Calculated properties

RbLiH₂Cl₄ in I222 by PBEsol+D3 => harmonic average of the effective mass of holes over crystal directions 1.642 mₑ, shear modulus (VRH average) 6.80 GPa, Hill-averaged Young's modulus 18.01 GPa, Hill-averaged Poisson ratio 0.323, longitudinal wave velocity of the polycrystalline aggregate 3.397 km/s, polycrystalline transverse sound velocity 1.737 km/s
Al₃Ga₂N₃As₂ in C2 by MS-PBEl (remark: doubtful) => harmonic average of the effective mass of holes over crystal directions 2.185 mₑ
MgCu₂SiSTe₃ in Cm by DFT-LDA => harmonic average of the effective mass of holes over crystal directions 0.288 mₑ
SnGe₃RuP₄ in P1 by GGA-PBEsol => harmonic average of the effective mass of holes over crystal directions 1.162 mₑ, ΔH_mix relative to Ge₄RuP₄ (P1) and Sn₄RuP₄ (P1) 29.70 meV/atom